r²SCAN run on Ta-decorated Σ9 (114)[1-10] symmetric tilt grain boundary in bcc Mo, 1.19 solute atoms per nm² (remark: this method missed its lab check) finished: most negative segregation energy among the sites, from the most stable site in bulk Mo (negative = attractive) = -0.40 eV